First-principles data

compound & case & method & remark & thermodynamic charge transition level ε(+4/+2) referenced to the Al$_{0.25}$Ga$_{0.75}$N valence band maximum [eV] \\
\hline
(V_O + 2H) defect near the interface of Al$_{2}$O$_{3}$ with the Al$_{0.25}$Ga$_{0.75}$N(0001) substrate & 0.8 Å into the amorphous Al2O3 from interface 1, the Ga face, (0001), of Al0.25Ga0.75N against Al2O3 & hybrid DFT (HSE06) & one site in one model; the passivant doesn't stay bonded at the defect; includes a wider rearrangement of the stack; its depth differs with its charge; this method missed its lab check & 1.73 \\